Simulation summary

When Sr_Hf–V_O pair at the 180° (100) DW in polar o-phase Hf0.5Zr0.5O2 (Pca2_1) (tetragonal pattern reversed, polar layers in register, cation planes ordered alternately along c, charge 0, pair at (0, 0, 0) and (0.25, -0.25, 0.25) (non-polar parent cell), 3-fold O site, 1 defect per 51 Å² of wall, wall migration in which O crosses the cation plane) is calculated with HSE06 on r2SCAN+rVV10 geometries (remark: not checked against measurements; the wall slides freely from some places; a well on the path isn't counted), the overall migration barrier of the domain wall past the defect in the easier direction is 1.515 eV and the largest overall uphill energy for the domain wall to get past the defect, harder of the two directions is 1.522 eV. When substitutional lanthanum at the Hf site in the 180° polarization domain wall lying on (010) in Pca2_1 Hf0.5Zr0.5O2 (tetragonal-preserving, in-register wall, planar cation ordering alternating along c, -1% biaxial strain normal to the polar direction, q=-1, defect at (0, 0, 0) in non-polar parent coordinates, wall area per defect 53 Å², wall migration with each O confined to its cation tetrahedron) is calculated with LDA on r2SCAN+rVV10 geometries (remark: not checked against measurements; the wall slides freely from some places; uncorrected for its images' field, which can attract the wall), the overall migration barrier of the domain wall past the defect in the easier direction is 0.533 eV and the largest overall uphill energy for the domain wall to get past the defect, harder of the two directions is 0.662 eV.